ZrNbGe2Sb2 (P4mm), -3% biaxial strain in the (001) plane / PBEsol / density of states within about 0.2 eV of the Fermi level: 0.246 states/eV per atom / energy relative to the unstrained cell: 28.03 meV/atom / mean in-plane stress, positive in tension: -7.888 GPa
BaAg2SiSe4 (I-42m) / HSE06 / computed smallest direct gap: 1.974 eV
SrNiSO6 (P312) / PBEsol (remark: doubtful) / mean electronic relative permittivity: 6.574 / long-wavelength refractive index (mean over directions): 2.564
InGa3As4 (Pmm2) / PET-OMAD-S (machine-learned potential) / volume: 24.0 Å³/atom
RuPt3 (Pm-3m) / PBEsol+SOC / computed band gap: 0.00 eV
ZnTa2O6 (P4_2/mnm) / OFR2 / electron effective mass: 0.94 m_e
LiHgBr3 (C2/m), +0.5% biaxial strain in the (001) plane / r2SCAN+D3(BJ) / volume: 29.1 Å³/atom
V2CGe (P6_3/mmc) / PBEsol+DMFT / largest lasting moment of a d shell in the paramagnet: 0.155 μB / largest instantaneous moment of a d shell: 1.789 μB / mass enhancement of the quasiparticles: 1.193
Au2Sb (Fm-3m) / HSE06 / density of states within about 0.2 eV of the Fermi level: 0.307 states/eV per atom / mean Fermi velocity: 10.76 10⁵ m/s
Ca4La2AlInO2 (I4/mmm) / vdW-DF-C09 / computed band gap: 0.00 eV
Hg5S4Te (R3m) / PBEsol / formation energy: -0.16 eV/atom
Be2SSe (P-4m2), +0.8% uniaxial strain along [110] / PBEsol / volume: 15.5 Å³/atom
TiMoN2 (Pnnm) / HSE06 (remark: doubtful: it includes the strain energy of another functional's geometry) / formation energy: -1.00 eV/atom
LaAu4 (I4/mmm) / HSE06 / computed band gap: 0.00 eV
Cd2MnO3 (P6_3mc) / LDA (remark: not the ground state) / density of states within about 0.4 eV of the Fermi level: 0.149 states/eV per atom / spin polarisation near the Fermi level: 67.59 % / largest spin moment on one atom: 4.212 μB
MgZn2P2 (P-3m1) / DD-RSH-CAM+SOC / computed band gap: 1.28 eV
Pd3PtTe4 (C2/m) / r²SCAN / longitudinal speed of sound in a polycrystal: 3.694 km/s / transverse speed of sound in a polycrystal: 1.368 km/s / elastic Debye temperature: 165.5 K
Li2Ge (Cmcm) / PBEsol / formation energy: -0.33 eV/atom
CaTiSb2 (R3m) / PBEsol / formation energy: -0.64 eV/atom
BaRhO6I (P312) / HISS+SOC / computed band gap: 4.31 eV
SrMgZn2H7F (Amm2) / optB86b-vdW (remark: doubtful: it includes the strain energy of another functional's geometry) / formation energy: -0.44 eV/atom
NbRh2Zn (I4/mmm) / r²SCAN / formation energy: -0.59 eV/atom
ZrTiPt (I4mm) / PBEsol / lowest optical phonon at the zone centre (negative if imaginary): 120.8 cm⁻¹ / resistivity from phonons at 300 K (in the basal plane): 23.86 μΩ cm / resistivity from phonons at 300 K (along c): 30.87 μΩ cm / electron-phonon coupling constant λ: 0.491 / electrons' mean free path at 300 K: 5.307 nm
Ba2TiSnS6 (R-3) / PBE0 (remark: doubtful: it includes the strain energy of another functional's geometry) / energy of mixing from BaSnS3 and BaTiS3 in the R-3c structure: 24.26 meV/atom
ZrVNi2Ge4 (P4mm), on the lattice of ZrTiNi2Ge4 / r²SCAN / density of states within about 0.2 eV of the Fermi level: 0.521 states/eV per atom / spin polarisation near the Fermi level: -23.37 % / largest spin moment on one atom: 1.196 μB
CaHgCl2 (R-3m) / HSE06 / computed smallest direct gap: 3.945 eV
Cs4ZnAsP (R3m) / PBEsol / formation energy: -0.42 eV/atom
cubic KZnF3, +1.5% biaxial strain in the (001) plane / r²SCAN / density: 3.959 g/cm³ / mean distance to the nearest neighbour: 2.198 Å / shortest distance from Zn to its first shell of neighbours: 2.004 Å / longest distance from Zn to its first shell of neighbours: 2.055 Å / strain normal to the (001) plane: -1.042 % [expt.: unstrained KZnF3 (perovskite, Pm-3m): density 4.02 g/cm³]
ZrSn2Se6 (P-3m1) / r2SCAN-L / hole mass (harmonic mean over directions): 0.326 m_e
TiSiO4 (Cmmm) / PET-OMAD-S (machine-learned potential) / volume: 9.1 Å³/atom
Sc2N (P-3m1) / MS-B86bl / density of states within about 0.2 eV of the Fermi level: 0.883 states/eV per atom / mean Fermi velocity: 2.483 10⁵ m/s
Ti3Pb (P6_3/mmc) / PBEsol (remark: without LO-TO splitting) / highest zone-center phonon: 261 cm-1